Calculated properties

## single gas-phase pair of neutral Ni and Rb atoms, lowest potential curve found, separated-atom asymptote set to zero
scalar-relativistic LDA results
remark: not checked against measurements
interaction energy (1.2 Å apart): 37.75 eV
interaction energy (1.3 Å apart): 22.45 eV
interaction energy (1.4 Å apart): 12.81 eV
interaction energy (1.5 Å apart): 6.800 eV
interaction energy (1.6 Å apart): 3.121 eV
interaction energy (1.8 Å apart): -0.327 eV

## single gas-phase pair of neutral Se and Mo atoms, lowest potential curve found, separated-atom asymptote set to zero
scalar-relativistic PBE0 results
remark: not checked against measurements
interaction energy (2.2 Å apart): -3.008 eV

## single gas-phase pair of neutral O and Hf atoms, lowest potential curve found, separated-atom asymptote set to zero
scalar-relativistic MP2 results
remark: not checked against measurements; lacks spin-orbit coupling, which matters here
interaction energy (0.8 Å apart): 139.3 eV
interaction energy (0.9 Å apart): 77.29 eV
interaction energy (1 Å apart): 42.35 eV
interaction energy (1.1 Å apart): 21.20 eV
interaction energy (1.2 Å apart): 8.152 eV
interaction energy (1.3 Å apart): 0.072 eV

## an isolated pair of neutral Na and Cd atoms, lowest electronic state found, relative to the separate atoms
scalar-relativistic ωB97M-V results
remark: not checked against measurements
interaction energy (3 Å apart): -0.034 eV